Computed values

PrPtGa (Pnma, orthorhombic); r2SCAN meta-GGA; ρλ product along the least favorable axis 27.4 ×10⁻¹⁶ Ω m²
NaCuScCl6 (C2, monoclinic); r²SCAN+U; NN Cu–Cl separation 2.32 Å; NN Sc–Cl separation 2.41 Å; NN Na–Cl separation 2.78 Å